First-principles data

formula  space group  case  method  remark  substitution energy [eV]
Cu₂MgSc  P4/mmm  zinc dopant on a copper site, 1 in 16  r²SCAN  -  -0.17
SC16 AsGa  -  silicon dopant on a gallium site, 1 in 32  PBEsol  doubtful  0.72
Bi₃S₄Sb₃Te₅  P1  magnesium dopant on a bismuth site (next to 3 S and 3 Te), 1 in 6  rVV10  -  -1.23
C54 Al₂Ru  -  lead dopant on a ruthenium site, 1 in 8  r²SCAN  -  6.67
N₄NbTiW₂  Amm2  oxygen dopant on a nitrogen site (next to 2 Nb, 1 Ti and 3 W), 1 in 12  HSE06  doubtful: it includes the strain energy of another functional's geometry  0.31
BiIn₂Sb  P4̄m2  thallium dopant on an indium site, 1 in 16  PET-MAD-S 1.6 (machine-learned potential)  -  0.60
Hg₂SeTe₃Zn₂  P4̄m2  vanadium dopant on a zinc site, 1 in 8  PBEsol  -  1.23
L12 Al₃Zr  Pm3̄m  tantalum dopant on a zirconium site, 1 in 8  MS0  doubtful: it includes the strain energy of another functional's geometry  1.44
Al₃Cu  I4/mmm  mercury dopant on an aluminum site (site 1 of 2), 1 in 24  r²SCAN  -  0.62
MoNTa  P4/nmm  manganese dopant on a tantalum site, 1 in 8  HSE06  -  1.65
Al₄Pt₂RhRu  P4mm  manganese dopant on a ruthenium site, 1 in 4  BLYP  doubtful: it includes the strain energy of another functional's geometry  1.30
C54 Si₂Ti  Fddd  lead dopant on a titanium site, 1 in 12  r2SCAN+SOC  doubtful: it includes the strain energy of another functional's geometry  6.17
α-OPb  -  titanium dopant on a lead site, 1 in 16  HSE06  doubtful: it includes the strain energy of another functional's geometry  -2.62
Al₂Sc₂Zn  P4/mbm  tin dopant on an aluminum site, 1 in 16  PBEsol  -  -0.28
fluorite-type NiSi₂  -  indium dopant on a nickel site, 1 in 16  r2SCAN+rVV10  -  5.29
Ge3Si3N8  P3  Sn substituting for Ge (site 1 of 2), 1 in 6  PBEsol  -  1.40
MgN₄Zr₃  I4/mmm  phosphorus dopant on a nitrogen site (next to 2 Mg and 4 Zr), 1 in 20  PBEsol  -  3.21
Ni₄YZn₈  C2/m  cobalt dopant on a nickel site, 1 in 8  HSE06  -  1.33
Pt5Cu3  P1  Co substituting for Pt (site 4 of 5), 1 in 15  HSE06  doubtful: it includes the strain energy of another functional's geometry  -0.70
pyrite-type PdSe₂  -  arsenic dopant on a palladium site, 1 in 8  r²SCAN  -  1.48
BaCrS2  P4/nmm  Al substituting for Cr, 1 in 8  SCAN+rVV10  doubtful: it includes the strain energy of another functional's geometry  -0.31
Al₃As₆BGa₂  Pm  silicon dopant on a gallium site (site 2 of 2), 1 in 4  PBEsol  doubtful  1.10
AsGa₇P₆  Cm  sulfur dopant on a phosphorus site (site 4 of 6), 1 in 12  WC  doubtful: it includes the strain energy of another functional's geometry  0.41
AlCsTe₂  C2/c  phosphorus dopant on a tellurium site, 1 in 24  PET-OMat-S (machine-learned potential)  -  1.29
Al₂As₃B  I4̄m2  gallium dopant on a boron site, 1 in 5  PET-OMat-S (machine-learned potential)  -  -2.01
HHgOF  P212121  Sb substituting for Hg, 1 in 8  LDA  doubtful: it includes the strain energy of another functional's geometry  -1.49
rutile GeO₂  P4₂/mnm  niobium dopant on a germanium site, 1 in 8  r²SCAN  -  -2.09
NiAs-type PtSn  -  tungsten dopant on a platinum site, 1 in 16  r2SCAN+SOC  doubtful  3.28
PtTa₄  I4/m  palladium dopant on a platinum site, 1 in 5  MS1  doubtful: it includes the strain energy of another functional's geometry  0.90
Se₂TeZn₃  I4̄m2  sulfur dopant on a selenium site, 1 in 10  r2SCAN+D3(BJ)-ATM  -  -0.27
C15 Co₂Ti  -  lead dopant on a cobalt site, 1 in 16  LDA  doubtful: it includes the strain energy of another functional's geometry  3.70
Mo₃ReS₆Te₂  P1  chlorine dopant on a sulfur site (site 6 of 6), 1 in 12  r2SCAN+D3(BJ)  -  0.67